{"formula": "zinc blende CdS", "sg": "F-43m, cubic", "case": "B at an interstitial site", "xc": "r2SCAN with HSE06 band edges", "remark": "a lower state may be missing", "upper limit of the stable charge-state range [e]": 3, "lowest stable charge state [e]": 0.00}
{"formula": "BF3 on the hydroxylated (111) surface of cubic bixbyite Y2O3, 3.1 bridging OH nm⁻²", "case": "coverage 0.52 per nm², intact", "xc": "r2SCAN+rVV10", "deformation energy of the surface [eV]": 0.56, "adsorbate deformation energy [eV]": 2.49, "interaction energy of the deformed adsorbate and surface [eV]": -6.15, "non-local dispersion part of the adsorption energy [eV]": -0.23, "zero-point energy change upon adsorption (ΔZPE) [eV]": 0.02, "maximum adsorbate vibrational wavenumber (harmonic approximation) [1/cm]": 1164}
{"formula": "O vacancy near the SiO2/4H-SiC(11-20) interface", "case": "1.7 Å into the amorphous SiO2 from interface 2, at a site bonded to 2 Si, Fermi level at the VBM of 4H-SiC, against O2 molecules", "xc": "r2SCAN", "remark": "one site in one model; the carrier is trapped on other atoms nearby; the defect moves or rebonds away from this site; not checked against measurements", "E^f (q = -2) [eV]": 11.96}
{"formula": "Al7BN8", "sg": "Cm, monoclinic", "case": "Zn at an interstitial site, an ordered alloy", "xc": "HSE06", "remark": "a lower state may be missing; a further charge may be stable; this method missed its lab check", "upper limit of the stable charge-state range [e]": 2, "lowest stable charge state [e]": 0.00}
{"formula": "reaction 1/2 AlH3(N(CH3)3)(g) + 1/2 [IrCl3]2(g) → Ir(s) + 1/2 AlCl3(g) + 1/2 N(CH3)3(g) + 3/2 HCl(g)", "xc": "optB88-vdW//rev-vdW-DF2", "remark": "this method missed its lab check, putting depositions too far uphill", "ΔE_elec of reaction [eV]": -3.21, "reaction free energy ΔG(T = 200 °C, p_i = 1 bar for each gas) [eV]": -4.20, "reaction free energy ΔG(T = 300 °C, p_i = 1 bar for each gas) [eV]": -4.39, "reaction free energy ΔG(T = 400 °C, p_i = 1 bar for each gas) [eV]": -4.58}
{"formula": "single H atom on a freestanding 1H-WS2 monolayer with one S vacancy in the top surface", "case": "where it lands from below", "xc": "RPBE-D3(0) on r2SCAN+rVV10 geometries", "total spin magnetic moment [μB]": 1}
{"formula": "InGaZnO4 (amorphous)", "case": "O atom (neighbours Zn at 1.94 Å (which has 4 O), In at 2.07 Å (6 O), In at 2.18 Å (6 O), In at 2.34 Å (6 O); 3.59 Å from the defect) at an O vacancy (charge +2; the missing O was bonded to 2 Ga and 1 Zn; nearest metals Zn at 1.9 Å, Ga at 2.1 Å, Ga at 2.7 Å, In at 3.6 Å and Ga at 3.8 Å)", "xc": "LAK on r2SCAN geometries", "remark": "such values missed their lab check; a learned potential made the glass; includes a lasting rearrangement of the glass", "electric quadrupole coupling constant C_Q of the O-17 nucleus [MHz]": -2.22, "EFG asymmetry parameter η": 0.27}
{"formula": "neutral Sn atom interacting with a neutral Hf atom in vacuum", "case": "lowest electronic state found, relative to the separate atoms", "xc": "scalar-relativistic PBE0", "remark": "not checked against measurements; lacks spin-orbit coupling, which matters here", "two-body interaction energy at 1.8 Å separation [eV]": 8.745, "two-body interaction energy at 2 Å separation [eV]": 2.347, "two-body interaction energy at 2.2 Å separation [eV]": -0.597, "two-body interaction energy at 2.4 Å separation [eV]": -1.720}